{"formula": "PtS", "sg": "P42/mmc", "case": "neutral S vacancy, S-rich", "xc": "r²SCAN", "E_form [eV]": 3.9}
{"formula": "Mg5Te4S", "sg": "I-4m2", "case": "neutral Te vacancy, site 4f at 0 0.5 0.05, Te-rich", "xc": "r2SCAN+rVV10", "E_form [eV]": 3.9}
{"formula": "Sr2TaO3N", "sg": "Cmcm", "case": "neutral O vacancy, site 4a at 0 0 0, O-rich", "xc": "r²SCAN", "E_form [eV]": 5.6}
{"formula": "C15b Cu₄MgSn", "case": "neutral V(Mg), under magnesium-rich conditions", "xc": "r²SCAN", "E_form [eV]": 1.7}
{"formula": "SmH2", "sg": "Fm-3m", "case": "neutral Sm vacancy, Sm-rich", "xc": "r²SCAN", "E_form [eV]": 3.8}
{"formula": "monoclinic LaTaO4", "sg": "P21/c", "case": "neutral Ta vacancy, Ta-rich", "xc": "r²SCAN", "E_form [eV]": 15.4}
{"formula": "LaCo2AsN", "sg": "Cmcm", "case": "neutral N vacancy, N-rich", "xc": "r²SCAN", "E_form [eV]": 2.2}
{"formula": "LiTCB", "sg": "#215", "case": "neutral V(N), under nitrogen-rich conditions", "xc": "r²SCAN", "E_form [eV]": 5.8}
{"formula": "TiSn7O16", "sg": "Immm", "case": "neutral O vacancy, site 4e at 0.3 0 0, O-rich", "xc": "r²SCAN", "E_form [eV]": 4.4}
{"formula": "O₈Ru₃Ti", "sg": "#71", "case": "neutral V(Ti), under titanium-rich conditions", "xc": "r²SCAN", "E_form [eV]": 9.7}
{"formula": "Ge₃Y₅", "sg": "#193", "case": "neutral V(Y), 4d (1/3, 2/3, z) with z = 0, Y-rich chemical potentials", "xc": "r²SCAN", "E_form [eV]": 2.0}
{"formula": "thiospinel NiRh₂S₄", "case": "neutral V(Ni), under nickel-rich conditions", "xc": "r²SCAN", "E_form [eV]": 1.7}
{"formula": "NaCl-type strontium monotelluride", "case": "neutral V(Te), under tellurium-rich conditions", "xc": "r2SCAN+rVV10", "E_form [eV]": 4.7}
{"formula": "Ba3Sr4O7", "sg": "Immm", "case": "neutral O vacancy, site 4j at 0.5 0 0.07, O-rich", "xc": "r²SCAN", "E_form [eV]": 6.4}
{"formula": "Mg3Cr2Al18", "sg": "Fd-3m", "case": "neutral Al vacancy, site 96g at 0.06 0.06 0.33, Al-rich", "xc": "r²SCAN", "E_form [eV]": 0.8}
{"formula": "omega-phase titanium", "case": "neutral V(Ti), 2d (1/3, 2/3, z) with z = 0.5, Ti-rich chemical potentials", "expt.": "Ti (P63/mmc): vacancy formation energy = 1.27 eV", "xc": "r²SCAN", "E_form [eV]": 1.9}
{"formula": "monoclinic wolframite-type copper(II) tungstate", "case": "neutral V(W), under tungsten-rich conditions", "xc": "r²SCAN", "E_form [eV]": 12.5}
{"formula": "C₅Ti₈", "sg": "#166", "case": "neutral V(C), 3b site (0, 0, 0.5), under C-rich conditions", "xc": "r²SCAN", "E_form [eV]": 1.9}
{"formula": "CN₂Sc₆", "sg": "#12", "case": "neutral V(C), under carbon-rich conditions", "xc": "r²SCAN", "E_form [eV]": 2.5}
{"formula": "vanadium(II) selenide", "sg": "#194", "case": "neutral v(V), under vanadium-rich conditions", "xc": "r²SCAN", "E_form [eV]": 1.5}
{"formula": "chalcopyrite MgSiAs2", "sg": "I-42d", "case": "neutral Si vacancy, Si-rich", "xc": "r²SCAN", "remark": "ends as As on Si's site beside a vacancy of As", "E_form [eV]": 2.7}
{"formula": "HgTb", "sg": "#221", "case": "neutral V(Tb), under terbium-rich conditions", "xc": "r²SCAN", "E_form [eV]": 1.7}
{"formula": "BCaN₃Sr₂", "sg": "#123", "case": "neutral V(Sr), under strontium-rich conditions", "xc": "r²SCAN", "E_form [eV]": 3.3}
{"formula": "wurtzite beryllia", "sg": "#186", "case": "neutral V(O), under oxygen-rich conditions", "xc": "r²SCAN", "E_form [eV]": 8.0}